DFT results

- ordered AlP0.25As0.75 (Pmm2): GFN1-xTB (tight binding) Debye temperature from elastic constants 353.0 K
- La2C (P4/mmm): DFT-PBEsol Debye temperature from elastic constants 256.3 K
- InZn3YO6 (R3m): DFT-PBEsol Debye temperature from elastic constants 372.1 K
- TiMoN (P4/mmm): DFT-PBEsol Debye temperature from elastic constants 547.7 K
- SnPbSTe (P2/m): DFT-PBEsol Debye temperature from elastic constants 220.0 K
- ordered In0.5Al1.5NAs (P3m1): HSE12s Debye temperature from elastic constants 413.7 K
- MgGeS3 (R-3): DFT-PBEsol Debye temperature from elastic constants 393.6 K
- ordered Ba0.5Sr0.5SO4 (R-3): HISS+SOC Debye temperature from elastic constants 325.6 K